Calculations on the (110) facet of MoSbTi2 [P4/mmm] (9.6 Å film) with r2SCAN+SOC yield a work function of 4.34 eV.
With DFT-HSE06, we obtain for Cs4S3Se2Te [P1] a volume of 39.5 Å³ per atom.
With r2SCAN+SOC, we obtain for the point defect La_Hf (next to 3 S and 3 Se) in Hf4S4SeTe3 [P3m1] (1 in 12) (remark: doubtful: it includes the strain energy of another functional's geometry) a substitution energy of -0.31 eV.
Calculations on the point defect Pd_Pt (4-fold site) in MnPt3Si4Sr2 [C222] (1 in 9) with DFT-r2SCAN yield a substitution energy of 0.58 eV.
Calculations on the (010) facet of HfN6Y5 [C2/m] (10.1 Å film) with r2SCAN+D3(BJ)-ATM yield a calculated band gap of 0.00 eV.
Calculations on a sheet of Sc2BiSbTe6 [Cm] (1 layer) with PET-OMAD-S+D3(BJ) (machine-learned potential) yield a formation energy of -0.54 eV per atom.
Calculations on a sheet of Ag2TeI6 [P-31m] (4 layers) with PET-OMat-S+D3(BJ) (machine-learned potential) yield a cleavage energy of 0.23 J/m².
With WC, we obtain for the (001) surface of PdAsS [P213] (11.8 Å film) an electron affinity of 5.07 eV.
With DFT-r2SCAN, we obtain for the point defect Li_Ti (next to 9 Pd and 5 Ti) in Pd5Ti3 [P4/mmm] (1 in 12) a lattice constant a of 3.246 Å, a lattice constant c of 11.58 Å, a mean distance from the doped site to its 14 nearest neighbours of 2.915 Å and a change in volume per atom of -0.628 %.
With DFT-PBEsol, we obtain for BeCd4S2Te3 [Cm] (remark: doubtful: the gap is so narrow that the bands may be crossed or inverted) a calculated band gap of 0.06 eV.
With DFT-r2SCAN, we obtain for a neutral W vacancy (site 2 of 2) in TaNb3W2C3 [P3m1] (36-atom cell) a density of states within about 0.4 eV of the Fermi level of 0.407 states/eV per atom.
With rMS-RPBEl, we obtain for the (100) facet of AgCaPdSi2 [I-4m2] (4.2 Å film) a work function of 3.45 eV.
With MACE-MPA-0 (machine-learned potential), we obtain for Mn2Rh3Sb [P-3m1] a lowest optical phonon at the zone centre (negative if imaginary) of 96.14 cm⁻¹.
With HSE03, we obtain for the (110) facet of CaIr2Zr [P4/mmm] (6.8 Å film) a calculated band gap of 0.00 eV.
Calculations on the point defect v_K^× in H6K2NaRh [P-3m1] (30-atom cell, from the pure elements) with DFT-HSE06 (remark: doubtful: it includes the strain energy of another functional's geometry) yield a formation energy of 3.90 eV.
Calculations on the (100) facet of Hf2In3Ti4 [C2/m] (20.7 Å film) with DFT-r2SCAN yield a surface energy of 1.75 J/m².
With DFT-PBEsol, we obtain for the point defect S_Se in Pd3Se2 [R3] (1 in 14) a substitution energy of 0.06 eV.
With DFT-HSE06, we obtain for the (100) surface of Mn2CrCGe [I4/mcm] (7.8 Å film) (remark: doubtful: it includes the strain energy of another functional's geometry) a surface energy of 1.11 J/m².
With r2SCAN+rVV10, we obtain for CoCuSn4 [R-3m] a density of states within about 0.2 eV of the Fermi level of 0.377 states/eV per atom.
With DFT-PBEsol, we obtain for the (110) facet of RhSc2Zn [Fm-3m] (6.9 Å film) a surface energy of 1.45 J/m².
Calculations on Cd2HgSTe2 [I-4m2] with Stillinger-Weber (force field) yield a shear modulus (Hill average) of 21.43 GPa, a Young's modulus (Hill average) of 55.80 GPa, a Poisson's ratio (Hill average) of 0.302, a longitudinal speed of sound in a polycrystal of 3.423 km/s, a transverse speed of sound in a polycrystal of 1.824 km/s and an elastic Debye temperature of 193.9 K.
With WC, we obtain for the point defect Sb_Ti^× in BiSbSc2Ti2 [I4mm] (30-atom cell, from the pure elements) (remark: doubtful: it includes the strain energy of another functional's geometry) a formation energy of 0.50 eV.
Calculations on the point defect Ca_i^× in Ca2MnO7V [Cm] (33-atom cell) with optB88-vdW yield a net spin moment of the cell of 8 μB and a largest spin moment on one atom of 2.507 μB.
Calculations on the (110) facet of GaNZr3 [Cmcm] (6.4 Å film) with DFT-HSE06 yield a density of states within about 0.2 eV of the Fermi level of 0.739 states/eV per atom.